Crystal	Symmetry	Theory	Range-separation parameter [Å⁻¹]
Bi1 Rh1 Te1	P213	a fit to the RPA's screening (on r2SCAN's bands)	1.31
Cd1 Mg5 S6	P31m	a fit to the RPA's screening (on r2SCAN's bands)	1.20
Be1 S5 Zn4	I-4m2	a fit to the RPA's screening (on r2SCAN's bands)	1.29
In1 S1	Pnnm	a fit to the RPA's screening (on r2SCAN's bands)	1.22